First-principles data

bare RuAl(110), surface Ru atom (bonded to H, 6 Al and 4 Ru, and to C of the adsorbate; 0.1 Å above the adsorbate-free surface's top heavy atom; one of 2 alike) beside intact adsorbed MgCp2, coverage 1.00 per nm²
functional: PBEsol ΔSCF on r²SCAN+rVV10 geometries
remark: its lab check passed, but had no case like this; partly dissociated, with a bond stretched by over 18%; at best metastable, as a reacted form is lower
Ru 3d5/2 binding energy shift relative to the substrate peak: 0.02 eV